Crystal & Functional & Remark & Work of separation from the relaxed surface energies of the pristine crystal [J m-2] & Energy per unit area to cleave the defect-free crystal along the boundary planes [J m-2] \\
\hline
Σ5 (001) twist grain boundary in rock-salt MgO & r²SCAN & not checked against measurements & 0.35 & 2.18 \\